BiInAu3 (P3m1, #156), (0001) biaxial strain, ε∥ = +3%, ε⊥ = 0
functional: OFR2
average DOS within approximately ±0.2 eV of the Fermi level: 0.345 states/eV per atom
average in-plane normal stress (+ tensile, − compressive): 4.780 GPa

Pt3NiTe4 (Fmmm, #69), +1% isotropic strain within the (001) plane
functional: PBEsol
average DOS within approximately ±0.2 eV of the Fermi level: 0.163 states/eV per atom
E(ε) − E(0): 1.295 meV atom⁻¹
average in-plane normal stress (+ tensile, − compressive): 0.918 GPa

RuGeO4 (Cmmm, #65)
functional: r²SCAN
remark: doubtful: the average over energy may be far from the value at the Fermi level itself, and can even change the other way
average DOS within approximately ±0.2 eV of the Fermi level: 0.498 states/eV per atom

NiCu2Sn4 (R-3m), -4.5% biaxial strain in the (0001) plane, other dimensions held
functional: PBEsol
average DOS within approximately ±0.2 eV of the Fermi level: 0.360 states/eV per atom
E(ε) − E(0): 60.46 meV atom⁻¹
average in-plane normal stress (+ tensile, − compressive): -12.44 GPa

MoPdNi2Ge2 (P4mm), +1.8% shear strain between [110] and [001]
functional: r²SCAN
average DOS within approximately ±0.2 eV of the Fermi level: 0.801 states/eV per atom
E(ε) − E(0): 0.826 meV atom⁻¹
shear stress τ: 1.087 GPa

CdYbLi (P-6m2, #187)
functional: r²SCAN
average DOS within approximately ±0.2 eV of the Fermi level: 0.681 states/eV per atom

Cr7Si (I4/mmm, #139)
functional: SOGGA11
average DOS within approximately ±0.2 eV of the Fermi level: 0.666 states/eV per atom

RuZrSi (P-62m, #189)
functional: TM
average DOS within approximately ±0.2 eV of the Fermi level: 0.464 states/eV per atom

AuCuZn2 (Pmmn)
functional: HSEsol
average DOS within approximately ±0.2 eV of the Fermi level: 0.199 states/eV per atom

In4Bi2SeS (I-4m2)
functional: OFR2
average DOS within approximately ±0.2 eV of the Fermi level: 0.304 states/eV per atom

Ni2B (I4/mcm, #140), -0.5% [001] uniaxial strain
functional: HSE06
average DOS within approximately ±0.2 eV of the Fermi level: 0.372 states/eV per atom

Mo4Ti5 (P-3m1, #164), +1.2% isotropic strain within the (10-10) plane
functional: HSE03
average DOS within approximately ±0.2 eV of the Fermi level: 0.898 states/eV per atom
E(ε) − E(0): 3.588 meV atom⁻¹
average in-plane normal stress (+ tensile, − compressive): 2.725 GPa

PtCo2 (P-3m1, #164), +1% isotropic strain within the (0001) plane
functional: PBEsol
average DOS within approximately ±0.2 eV of the Fermi level: 0.875 states/eV per atom
⟨vF⟩: 3.935 10⁵ m/s
spin polarization near EF: -60.09 %
largest local magnetic moment (spin contribution): 1.772 μ_B
local orbital moment on the most magnetic species: 0.090 μ_B
E(ε) − E(0): 3.926 meV atom⁻¹

CuAgPS4 (I-4, #82)
functional: LDA
average DOS within approximately ±0.2 eV of the Fermi level: 0.629 states/eV per atom

TiSnSSe3 (Cm), +2% biaxial strain in the (100) plane, other dimensions held
functional: rev-vdW-DF2
average DOS within approximately ±0.2 eV of the Fermi level: 0.317 states/eV per atom
E(ε) − E(0): 6.467 meV atom⁻¹
average in-plane normal stress (+ tensile, − compressive): 2.098 GPa

Sr2NiPt3Si4 (P-4m2)
functional: WC
average DOS within approximately ±0.2 eV of the Fermi level: 0.479 states/eV per atom

HfTiZr4Si4 (P4/m), -1% biaxial strain in the (001) plane
functional: PBEsol
average DOS within approximately ±0.2 eV of the Fermi level: 0.880 states/eV per atom
E(ε) − E(0): 2.921 meV atom⁻¹
average in-plane normal stress (+ tensile, − compressive): -2.719 GPa

CuAg3Co3Rh (P-4m2, #115)
functional: PBEsol
average DOS within approximately ±0.2 eV of the Fermi level: 1.109 states/eV per atom
spin polarization near EF: -68.55 %
largest local magnetic moment (spin contribution): 1.782 μ_B
magnetocrystalline anisotropy energy E_MCA (positive favors an easy axis): -0.109 meV atom⁻¹
magnetocrystalline anisotropy energy per unit volume (positive values favor an easy axis): -1.317 MJ/m³
local orbital moment on the most magnetic species: 0.102 μ_B

Cu4PdSr (P-6m2, #187), +0.75% isotropic strain within the (0001) plane
functional: BLYP
remark: doubtful: the k-mesh, or the interpolation on it, may be too coarse
average DOS within approximately ±0.2 eV of the Fermi level: 0.287 states/eV per atom

AlZn4Rh5 (P4/mmm, #123)
functional: PBEsol
average DOS within approximately ±0.2 eV of the Fermi level: 0.547 states/eV per atom
shear modulus (VRH average): 92.90 GPa
VRH Young's modulus: 241.8 GPa
stiffness matrix element C11: 290.8 GPa
stiffness matrix element C12: 159.4 GPa
stiffness matrix element C13: 160.7 GPa

SnCuNi2 (Fm-3m, #225), at p = 4 GPa
functional: OFR2
average DOS within approximately ±0.2 eV of the Fermi level: 0.521 states/eV per atom
⟨vF⟩: 6.389 10⁵ m/s

W3Ti2Ta3 (Immm, #71), +0.8% [001] uniaxial strain
functional: PBEsol
average DOS within approximately ±0.2 eV of the Fermi level: 1.072 states/eV per atom
E(ε) − E(0): 0.675 meV atom⁻¹
uniaxial stress σ (positive in tension): 1.660 GPa

In2SnSe4 (R-3m, #166)
functional: r²SCAN
average DOS within approximately ±0.2 eV of the Fermi level: 0.072 states/eV per atom

IrRu9 (P-6m2, #187)
functional: PBEsol
average DOS within approximately ±0.2 eV of the Fermi level: 0.798 states/eV per atom